ZnGeN2 (space group I-42d)
functional: HSE
magnetization M: 0.00 Bohr magnetons per atom

C15 ZrW2
functional: r²SCAN
magnetization M: 0.00 Bohr magnetons per atom

Sc2HfSe4 (space group C2/m)
functional: GGA-PBEsol
magnetization M: 0.00 Bohr magnetons per atom

Zn2GeS4 (space group I-4)
functional: HSE
magnetization M: 0.00 Bohr magnetons per atom

YC2 (space group Pa-3)
functional: r²SCAN
magnetization M: 0.00 Bohr magnetons per atom

CaICl (space group P213)
functional: r²SCAN
magnetization M: 0.00 Bohr magnetons per atom

RbNaBe2F6 (space group P1)
functional: r²SCAN+rVV10
magnetization M: 0.00 Bohr magnetons per atom

LiCa3NbN4 (space group P-1)
functional: r²SCANh
magnetization M: 0.00 Bohr magnetons per atom